Simulation summary

Q: What does HSE06 give for Fe incorporated on the Y sublattice (FeY) in bixbyite yttrium oxide (charge +2, spin 3/2, on the Y site with 6 O at a mean 2.28 Å, about S6 symmetry, nucleus: O with 1 Fe at 1.94 Å and 3 Y at 2.39 to 2.42 Å, 1.94 Å from the atom with the most spin, mean of 6 alike)?
A: The oxygen-17 hyperfine interaction tensor eigenvalue closest to zero is 9.42 MHz, the ¹⁷O HFC principal value A_ii (second largest in magnitude) is -11.2 MHz, the oxygen-17 hyperfine interaction tensor eigenvalue farthest from zero is -12.2 MHz and the core correction A_1c to the ¹⁷O Fermi-contact hyperfine coupling is -2.33 MHz.

Q: What does r2SCAN ΔSCF on r2SCAN+rVV10 geometries give for an I atom (bonded to Ti; one of 4 alike) of intact adsorbed TiI4 on Si(100)(2×1) with 0.5 ML OH and 0.5 ML H paired on each dimer, with OH confined to one side of the row (θ = 0.85 nm⁻²) (remark: its lab check passed, but had no case like this; the surface is metastable, as it has a lower form; less sure, as electrons probably drifted into a level that the hole pulls down)?
A: The E_B(I 3d5/2) (adsorbate-free surface E_vac = 0, calibrated to one experimental line) is 624.12 eV.

Q: What does r2SCAN molecular dynamics give for the recoil ejection of F from the surface of fluorinated bixbyite In2O3(111) with 3.4 bridging F per nm² (outermost F held by 2 F-In bonds to the surface, knocked at 25° to the outward normal with a random open azimuth, 6.572 eV recoil, single trajectory, 1.78 nm² slab cell, 0 K)?
A: The normal kinetic energy of the F atom at 7.82 fs is 4.71 eV, the normal kinetic energy of the F atom at 15.06 fs is 3.58 eV, the normal kinetic energy of the F atom at 24.56 fs is 2.37 eV, the normal kinetic energy of the F atom at 35.47 fs is 1.57 eV, the normal kinetic energy of the F atom at 49.54 fs is 1.11 eV and the normal kinetic energy of the F atom at 64.84 fs is 0.90 eV.

Task: estimate the r2SCAN+rVV10//rev-vdW-DF2 result for the reaction Rh(acac)(CO)2* → Rh(acac)(CO)* + CO* on Rh(111) precovered with 5.1 C2H5 per nm² (1.57 nm² cell, acac: acetylacetonate) (remark: the same calculation in rev-vdW-DF2 missed its lab check on clean surfaces' barriers; the slab's lower magnetic state isn't used).
Answer: reaction barrier measured from the adsorbed reactant 0.28 eV, transition-state level on the energy profile, with the gas-phase reactant as zero -1.95 eV and transition-state energy relative to that on the clean surface, both referenced to the gas phase 1.76 eV

Task: estimate the HSE06 result for the Mn–F complex (Mn_Ga–F_i) in gallium nitride (GaN) (charge 0, spin 3/2, about Cs symmetry, nucleus: Ga with 4 N at 1.93 to 1.94 Å, 3.26 Å from the atom with the most spin, mean of 2 alike) (remark: the isotropic part lacks core polarization).
Answer: A_iso(⁶⁹Ga) 25.5 MHz and dipolar hyperfine coupling T(⁶⁹Ga) (A∥ = A_iso + 2T) 1.55 MHz

Task: estimate the r2SCAN+rVV10//rev-vdW-DF2 result for SiH2CH3* on TaSi2(10-12) (Si-terminated) with 7.9 Br per nm² pre-adsorbed (periodic surface cell of 1.53 square nanometres) (remark: the same calculation in rev-vdW-DF2 missed its lab check on clean surfaces; the surface itself rearranges; the layer rearranges into a higher form than its reference, and a lower one may exist; the layer has a lower arrangement that the search missed; may include a further rebuilding of the surface).
Answer: formation energy relative to CH4(g), SiH4(g) and H2(g) 0.50 eV and change in adsorption energy relative to the clean surface (positive = weaker binding) 1.40 eV

Q: What does r2SCAN give for Cu incorporated on the Ti sublattice (CuTi) in rutile titanium dioxide (charge -3, atom: Ti with 6 O at 1.84 to 2.05 Å, 3.5 Å from the defect)?
A: The Ti Bader charge q (ground state) is 2.31 e and the Bader charge difference Δq of Ti (defective minus pristine crystal) is -0.04 e.

Q: What does RPBE//rev-vdW-DF2 give for the reaction Si2Cl6* → 2 SiCl3* on Si-terminated CoSi2(111) precovered with 1.3 iPr-amd per nm² (1.49 nm² cell, iPr-amd: N,N'-diisopropylacetamidinate) (remark: only an estimate, as no saddle converged; the reactant is unbound in this method, so this means little)?
A: The reaction barrier measured from the adsorbed reactant is 3.39 eV.

Task: estimate the r2SCAN+rVV10 result for the etch step (*C)SiH3 + H(g) → *C• + SiH4(g) (H• breaking the last Si-C back bond, from the Si side; once the site has reacted with 2 H2) on 4H-SiC(0001), with one H on each top Si atom (0.98 nm² cell) (remark: may include the relief of strain in an etched pit; on the hexagonally stacked one of this polytype's two terraces).
Answer: E_HOMO − E_vac of the slab (after the step, any gaseous product desorbed) -6.01 eV, lowest unoccupied energy level of the slab relative to vacuum after the reaction step and removal of any gaseous product -4.56 eV and change in supercell dipole along the outward surface normal, from the pre-reaction surface to the post-reaction surface free of gaseous products 0.00 e Å

Q: What does HSE06 give for V_Si near the interface of HfO2/SiO2 on Si(001) (on the Si side, 3.0 Å from interface 1 (SiO2 on the top (001) face of Si), site with 4 Si nearest neighbors) (remark: one site in one model; shallow levels aren't counted; a nearby site is lower; a lower state of another sort isn't counted)?
A: The stable charge state q for E_F = E_V (Si) is 1 e and the stable charge state with the Fermi level at the conduction band minimum of Si is -2 e.

Q: What does r2SCAN+rVV10 give for the reaction Br* + H* → HBr (ligand's removal by adsorbed hydrogen; following HBr → Br* + H*) on Co(0001) surface, no adsorbates or surface termination groups (0.84 nm² simulation cell) (remark: not checked against measurements; a higher saddle may lie on the way; a lower path may exist)?
A: The reaction barrier is 2.21 eV, the reverse barrier from the adsorbed products is 0.01 eV and the overall reaction barrier, maximum energy rise from any state to a subsequent state, including product desorption is 2.57 eV.

Task: estimate the ωB97M-V/C-PCM//B3LYP-D4 result for the aqueous cleavage of the Si-N bond of Si(NH2)3-NH2 (a cluster model of silicon nitride) by OH⁻ (6 further explicit waters, etchant at 1 mol/L, associative path) (remark: this method missed its lab check).
Answer: reactant-complex free energy at 25 °C, referenced to the free reactants 30.3 kJ mol⁻¹, ΔG_TS1 relative to the sum of the isolated reactants (Si–O bond making, T = 25 °C) 71.0 kJ mol⁻¹, G_rel of the 1st intermediate (adduct, T = 25 °C, referenced to separated reactants) 43.0 kJ mol⁻¹, second-intermediate free energy referenced to the free reactants (adduct, 25 °C) 16.9 kJ mol⁻¹, Gibbs free energy change for forming the third intermediate (adduct) from the isolated reactants at 25 °C 27.7 kJ mol⁻¹ and relative Gibbs energy of the post-reaction complex (25 °C, separated reactants as zero) -39.1 kJ mol⁻¹

Task: estimate the PBEsol result for the band of the rock of NH2 bonded to Si (the lower in wavenumber of 2 such; one mode per cell) at the reacting site after the step N-H* + HfI4 → N-HfI3* + HI on β-phase Si3N4 (0001) surface with areal densities of 6.0 NH2/nm² and 6.0 NH/nm² (slab model with a cell area of 1.5 nm²) (remark: not checked against measurements; the product may have lower forms; rough, from few k-points).
Answer: in-plane IR intensity per cell (x + y) 110 km/mol

Q: What does PBEsol give for cobalt aluminide (CoAl) (Pm-3m) ((111) biaxial tension, equal in-plane strains, zero out-of-plane normal stress)?
A: The average biaxial true stress at 24% equibiaxial strain is 34.7 GPa and the average biaxial true stress at 26% equibiaxial strain is 33.9 GPa.

Task: estimate the PBEsol on HSE06 geometries result for the S–Zr complex (SO–ZrSi) in alpha-quartz silica (charge -1, spin 1/2, about C1 symmetry, nucleus: S with 1 Si at 2.02 Å and 1 Zr at 2.47 Å, part of the defect, 2.47 Å from the atom with the most spin).
Answer: e²Qq/h of ³³S -15.0 MHz and net unpaired spin inside the atomic Voronoi polyhedron 0.056 electrons

Task: estimate the r2SCAN result for Ge on Zr's site next to Hf on Zr's site in monoclinic ZrO2 (P21/c) (charge 0).
Answer: Q_Zr (Bader, single atom at r = 4.4 Å from the defect centre) 2.67 e, Q_Zr (Bader, single atom at r = 4.6 Å from the defect centre) 2.66 e and Q_Zr (Bader, single atom at r = 5.3 Å from the defect centre) 2.67 e